First-principles data

When P substituting for Ti at the (113) twin boundary in C54 TiSi2 (one solute atom per 0.72 nm², with a the shortest axis and c the longest) is calculated with DFT (r2SCAN) (remark: not checked against measurements; the solute relaxes over 1 Å off that site), the impurity segregation energy at the most favourable site with respect to a substitutional lattice site in bulk TiSi2 (negative = exothermic) is -2.46 eV.